Calculated properties

r2SCAN+rVV10 gives a shorted capacitor of polar (Pca21) Hf0.5Zr0.5O2 (001) between Al(110) electrodes (8 cation planes thick, ordered alloy, fcc Al strained to fit the film, abrupt single-domain model, polarization counted from cubic fluorite, planes counted from the interface that the polarization points away from) (remark: not checked against measurements; the electrode is strained by up to 6.9%; an electrode reconstructed) a DOS at the Fermi level in cation layer 1 of 0.11 per eV per cation, a DOS at the Fermi level in cation layer 2 of 0.0073 per eV per cation, a DOS at the Fermi level in cation layer 3 of 0.00058 per eV per cation, a DOS at the Fermi level in cation layer 4 of 6.1e-05 per eV per cation, a DOS at the Fermi level in cation layer 5 of 0.00012 per eV per cation and a DOS at the Fermi level in cation layer 6 of 0.0020 per eV per cation. r2SCAN+rVV10 gives a short-circuited W(110)/Hf0.5Zr0.5O2(001)/W(110) capacitor with a polar Pca2_1 film (8 cation planes thick, ordered alloy, at +1% biaxial strain, bcc W strained to fit the film, abrupt single-domain model, polarization counted from cubic fluorite, planes counted from the interface that the polarization points away from) (remark: not checked against measurements) a DOS at the Fermi level in cation layer 1 of 0.11 per eV per cation, a DOS at the Fermi level in cation layer 2 of 0.0059 per eV per cation, a DOS at the Fermi level in cation layer 3 of 0.00030 per eV per cation, a DOS at the Fermi level in cation layer 4 of 2.6e-05 per eV per cation, a DOS at the Fermi level in cation layer 5 of 6.2e-05 per eV per cation and a DOS at the Fermi level in cation layer 6 of 0.00069 per eV per cation. r2SCAN+rVV10 predicts that a shorted capacitor of tetragonal (P42/nmc) Hf0.5Zr0.5O2 (100) between Mo(110) electrodes (8 cation planes thick, ordered alloy, clamped to the polar phase's lattice, pseudocubic indices, fourfold axis in the plane along the polar phase's long axis, bcc Mo strained to fit the film, abrupt single-domain model, planes counted from an interface, mean of both sides) (remark: not checked against measurements) has a DOS at the Fermi level in cation layer 1 of 0.15 per eV per cation, a DOS at the Fermi level in cation layer 2 of 0.011 per eV per cation, a DOS at the Fermi level in cation layer 3 of 0.00077 per eV per cation and a DOS at the Fermi level in cation layer 4 of 7.3e-05 per eV per cation. r2SCAN+rVV10 predicts that a tetragonal BaTiO3(001) film (space group P4mm) between two short-circuited VO2-terminated SrVO3(001) electrodes (17 cation planes thick, ending in BaO, cubic perovskite SrVO3 strained to fit the film, abrupt single-domain model, planes counted from the interface that the polarization points away from) (remark: not checked against measurements) has a DOS at the Fermi level in cation layer 1 of 0.011 per eV per cation, a DOS at the Fermi level in cation layer 2 of 0.057 per eV per cation, a DOS at the Fermi level in cation layer 3 of 0.00067 per eV per cation, a DOS at the Fermi level in cation layer 4 of 0.0043 per eV per cation, a DOS at the Fermi level in cation layer 5 of 5e-05 per eV per cation and a DOS at the Fermi level in cation layer 6 of 0.00033 per eV per cation. r2SCAN+rVV10 gives a shorted parallel-plate capacitor made of (0001)-oriented WZ Al0.67Sc0.33N and (111)-oriented, titanium-terminated TiN electrodes (8 cation planes thick, ordered alloy with zigzag chains of the rarer cation, rock-salt TiN strained to fit the film, abrupt single-domain model, with 1 N added for each outermost cation at its top interface, polarized away from the top interface, planes counted from the interface that the polarization points away from) (remark: not checked against measurements; the electrode is strained by up to 5.6%; an electrode reconstructed) a DOS at the Fermi level in cation layer 1 of 0.0049 per eV per cation, a DOS at the Fermi level in cation layer 2 of 0.00062 per eV per cation, a DOS at the Fermi level in cation layer 3 of 7.8e-05 per eV per cation, a DOS at the Fermi level in cation layer 4 of 6.4e-05 per eV per cation, a DOS at the Fermi level in cation layer 5 of 0.00033 per eV per cation and a DOS at the Fermi level in cation layer 6 of 0.0015 per eV per cation. r2SCAN+rVV10 gives a slab of hexagonal wurtzite GaN(0001) in contact on both sides with the Mo-terminated surface of short-circuited MoN(0001) electrodes (8 cation planes thick, NiAs-type MoN strained to fit the film, single domain, planes counted from the interface that the polarization points away from) (remark: not checked against measurements; an interface reacted) a DOS at the Fermi level in cation layer 1 of 0.054 per eV per cation, a DOS at the Fermi level in cation layer 2 of 0.0048 per eV per cation, a DOS at the Fermi level in cation layer 3 of 0.00079 per eV per cation, a DOS at the Fermi level in cation layer 4 of 0.00015 per eV per cation, a DOS at the Fermi level in cation layer 5 of 0.00028 per eV per cation and a DOS at the Fermi level in cation layer 6 of 0.0017 per eV per cation. r2SCAN+rVV10 predicts that a shorted capacitor of polar (Pca21) HfO2 (001) between Nb(110) electrodes (8 cation planes thick, bcc Nb strained to fit the film, abrupt single-domain model, polarization counted from cubic fluorite, planes counted from the interface that the polarization points away from) (remark: not checked against measurements) has a DOS at the Fermi level in cation layer 1 of 0.14 per eV per cation, a DOS at the Fermi level in cation layer 2 of 0.0057 per eV per cation, a DOS at the Fermi level in cation layer 3 of 0.00049 per eV per cation, a DOS at the Fermi level in cation layer 4 of 4e-05 per eV per cation, a DOS at the Fermi level in cation layer 5 of 8.8e-05 per eV per cation and a DOS at the Fermi level in cation layer 6 of 0.0011 per eV per cation. r2SCAN+rVV10 gives a shorted capacitor of polar (Pca21) Hf0.5Zr0.5O2 (111) between Ru(0001) electrodes (6 cation planes thick, ordered alloy, hcp Ru strained to fit the film, abrupt single-domain model, polarization counted from cubic fluorite, with 1/4 O removed for each outermost cation at its top interface, polarized away from the top interface, planes counted from the interface that the polarization points away from) (remark: not checked against measurements) a DOS at the Fermi level in cation layer 1 of 0.12 per eV per cation, a DOS at the Fermi level in cation layer 2 of 0.0066 per eV per cation, a DOS at the Fermi level in cation layer 3 of 0.00031 per eV per cation, a DOS at the Fermi level in cation layer 4 of 0.00037 per eV per cation, a DOS at the Fermi level in cation layer 5 of 0.0066 per eV per cation and a DOS at the Fermi level in cation layer 6 of 0.13 per eV per cation. r2SCAN+rVV10 predicts that a shorted capacitor of tetragonal (P42/nmc) ZrO2 (100) between W(110) electrodes (8 cation planes thick, clamped to the polar phase's lattice, pseudocubic indices, fourfold axis in the plane along the polar phase's long axis, bcc W strained to fit the film, abrupt single-domain model, planes counted from an interface, mean of both sides) (remark: not checked against measurements) has a DOS at the Fermi level in cation layer 1 of 0.18 per eV per cation, a DOS at the Fermi level in cation layer 2 of 0.01145 per eV per cation, a DOS at the Fermi level in cation layer 3 of 0.00084 per eV per cation and a DOS at the Fermi level in cation layer 4 of 8.6e-05 per eV per cation. r2SCAN+rVV10 gives a short-circuited TiN(111)/Hf0.5Zr0.5O2(001)/TiN(111) capacitor with a polar Pca2_1 film and Ti-terminated electrodes (8 cation planes thick, ordered alloy, rock-salt TiN strained to fit the film, abrupt single-domain model, polarization counted from cubic fluorite, with 1/2 O removed for each outermost cation at its top interface, polarized away from the top interface, planes counted from the interface that the polarization points away from) (remark: not checked against measurements; the film became distorted at an interface) a DOS at the Fermi level in cation layer 1 of 0.29 per eV per cation, a DOS at the Fermi level in cation layer 2 of 0.020 per eV per cation, a DOS at the Fermi level in cation layer 3 of 0.0018 per eV per cation, a DOS at the Fermi level in cation layer 4 of 0.00028 per eV per cation, a DOS at the Fermi level in cation layer 5 of 0.00086 per eV per cation and a DOS at the Fermi level in cation layer 6 of 0.012 per eV per cation. r2SCAN+rVV10 predicts that the Al(111)/w-Al0.67Sc0.33N(0001)/Al(111) capacitor in short circuit (8 cation planes thick, ordered alloy with zigzag chains of the rarer cation, fcc Al strained to fit the film, abrupt single-domain model, with 1/3 N added for each outermost cation at its top interface, polarized away from the top interface, planes counted from the interface that the polarization points away from) (remark: not checked against measurements; an electrode reconstructed) has a DOS at the Fermi level in cation layer 1 of 0.024 per eV per cation, a DOS at the Fermi level in cation layer 2 of 0.0021 per eV per cation, a DOS at the Fermi level in cation layer 3 of 0.00031 per eV per cation, a DOS at the Fermi level in cation layer 4 of 6.7e-05 per eV per cation, a DOS at the Fermi level in cation layer 5 of 0.00019 per eV per cation and a DOS at the Fermi level in cation layer 6 of 0.00081 per eV per cation. r2SCAN+rVV10 gives a shorted capacitor of tetragonal (P4mm) BaTiO3 (001) between Co-ended CoAl(001) electrodes (17 cation planes thick, ending in TiO2, CsCl-type CoAl strained to fit the film, abrupt single-domain model, planes counted from the interface that the polarization points away from) (remark: not checked against measurements) a DOS at the Fermi level in cation layer 1 of 0.17 per eV per cation, a DOS at the Fermi level in cation layer 2 of 0.0085 per eV per cation, a DOS at the Fermi level in cation layer 3 of 0.013 per eV per cation, a DOS at the Fermi level in cation layer 4 of 0.00020 per eV per cation, a DOS at the Fermi level in cation layer 5 of 0.0011 per eV per cation and a DOS at the Fermi level in cation layer 6 of 1.5e-05 per eV per cation. r2SCAN+rVV10 gives a w-AlN(0001) capacitor with RuO2-terminated SrRuO3(001) electrodes under short-circuit boundary conditions (8 cation planes thick, cubic perovskite SrRuO3 strained to fit the film, single domain, planes counted from the interface that the polarization points away from) (remark: not checked against measurements; an electrode reconstructed; an interface reacted) a DOS at the Fermi level in cation layer 1 of 0.0075 per eV per cation, a DOS at the Fermi level in cation layer 2 of 0.00043 per eV per cation, a DOS at the Fermi level in cation layer 3 of 4.5e-05 per eV per cation, a DOS at the Fermi level in cation layer 4 of 6.7e-06 per eV per cation, a DOS at the Fermi level in cation layer 5 of 1.2e-05 per eV per cation and a DOS at the Fermi level in cation layer 6 of 0.00013 per eV per cation. r2SCAN+rVV10 gives a shorted parallel-plate capacitor made of (0001)-oriented WZ GaN and (111)-oriented, titanium-terminated TiN electrodes (NaCl-type TiN strained onto a film of 8 cation planes, sharp-interface monodomain model, first plane at the tail of the polarization vector) (remark: not checked against measurements; the electrode is strained by up to 6.6%) a DOS at the Fermi level in cation layer 1 of 0.059 per eV per cation, a DOS at the Fermi level in cation layer 2 of 0.0057 per eV per cation, a DOS at the Fermi level in cation layer 3 of 0.00097 per eV per cation, a DOS at the Fermi level in cation layer 4 of 0.00012 per eV per cation, a DOS at the Fermi level in cation layer 5 of 0.00019 per eV per cation and a DOS at the Fermi level in cation layer 6 of 0.0016 per eV per cation. r2SCAN+rVV10 predicts that a short-circuited NbN(111)/Hf0.5Zr0.5O2(001)/NbN(111) capacitor with a polar Pca2_1 film and N-terminated electrodes (8 cation planes thick, ordered alloy, rock-salt NbN strained to fit the film, abrupt single-domain model, polarization counted from cubic fluorite, planes counted from the interface that the polarization points away from) (remark: not checked against measurements; an electrode reconstructed) has a DOS at the Fermi level in cation layer 1 of 0.0023 per eV per cation, a DOS at the Fermi level in cation layer 2 of 9.2e-05 per eV per cation, a DOS at the Fermi level in cation layer 3 of 6.1e-06 per eV per cation, a DOS at the Fermi level in cation layer 4 of 1.7e-06 per eV per cation, a DOS at the Fermi level in cation layer 5 of 1.4e-05 per eV per cation and a DOS at the Fermi level in cation layer 6 of 0.00015 per eV per cation. r2SCAN+rVV10 predicts that a shorted parallel-plate capacitor made of (0001)-oriented WZ AlN and (001)-oriented, silicon-terminated CoSi2 electrodes (8 cation planes thick, fluorite-type CoSi2 strained to fit the film, abrupt single-domain model, planes counted from the interface that the polarization points away from) (remark: not checked against measurements; an electrode reconstructed) has a DOS at the Fermi level in cation layer 1 of 0.0018 per eV per cation, a DOS at the Fermi level in cation layer 2 of 0.00015 per eV per cation, a DOS at the Fermi level in cation layer 3 of 1.5e-05 per eV per cation, a DOS at the Fermi level in cation layer 4 of 4.8e-06 per eV per cation, a DOS at the Fermi level in cation layer 5 of 1.7e-05 per eV per cation and a DOS at the Fermi level in cation layer 6 of 0.00025 per eV per cation.